Hf6C (P-31m), isolated Mo impurity by r²SCAN -> solution enthalpy ΔH_sol of molybdenum 0.93 eV, E_sol(Mo) at the solubility limit 1.18 eV, misfit volume of Mo -7.9 Å3